{"compound": "CaY2O4", "space_group": "Fd-3m", "method": "DFT (LDA)", "formation energy [eV per atom]": -3.76}
{"compound": "La2Te3", "space_group": "Fddd", "method": "DFT-PBEsol", "atomic volume [Å3/atom]": 39.8}
{"compound": "LaLuO3", "space_group": "Imma", "method": "DFT-PBEsol", "bulk elastic modulus [GPa]": 147}
{"compound": "CuSiF6", "space_group": "R-3", "method": "PET-OMat-S (machine-learned potential)", "atomic volume [Å3/atom]": 11.5}
{"compound": "Sc4Co2Sn5", "space_group": "C2/m", "method": "hybrid DFT (HSE06)", "remark": "doubtful: it includes the strain energy of another functional's geometry", "formation energy [eV per atom]": -0.43}
{"compound": "SnZnSe2", "system": "two-dimensional crystal, biaxial in-plane strain ε = +1.2%", "method": "DFT (r2SCAN)", "remark": "doubtful", "valence band maximum below the vacuum level [eV]": 5.64}
{"compound": "YPd2Mg3", "space_group": "P6/mmm", "method": "MACE-MPA-0 (machine-learned potential)", "formation energy [eV per atom]": -0.53}
{"compound": "Ti8Mn3Ag", "space_group": "P4/mmm", "method": "PET-OMat-S (machine-learned potential)", "atomic volume [Å3/atom]": 15.3}
{"compound": "Li9BiSb2", "space_group": "Immm", "method": "DFT-PBEsol", "remark": "doubtful", "electron effective mass m* [m₀]": 0.36}
{"compound": "Cd3Zn3S2Se4", "space_group": "Pm", "system": "(001) plane strained biaxially by +1.6%", "method": "hybrid DFT (HSE06)", "calculated minimum vertical band gap [eV]": 1.778}
{"compound": "RbLiGeF6", "space_group": "P312", "system": "+3% biaxial strain in the (11-20) plane", "method": "DFT-PBEsol", "optical absorption threshold at 10 per micron [eV]": 6.951, "589 nm reflectivity [%]": 2.998, "optical constant n at 589 nm": 1.419, "k (589 nm)": 0.000, "optical constant n at 193 nm": 1.620, "k (193 nm)": 0.014}
{"compound": "AgSbSe", "space_group": "Pnma", "system": "uniaxial strain ε = +0.8% along [001]", "method": "DFT (r2SCAN)", "E(ε) − E(0) [meV atom⁻¹]": 0.147, "longitudinal stress in uniaxial tension (+) or compression (−) [GPa]": 0.199}